- hafnium titanium nitride (HfTiN) (space group Cmmm): Ziman's formula (on r²SCAN's electron-phonon coupling, with PBEsol's spin-orbit correction) r2SCAN phonon-limited temperature coefficient of resistivity α at 300 K with any correction for spin-orbit coupling 0.422 % per K
- K2BaYSe3Br (space group P21/m): r2SCAN mass density 3.97 g/cm³, decomposition energy (negative if stable) 51 meV/atom, cohesive energy (E_coh) 4.17 eV atom⁻¹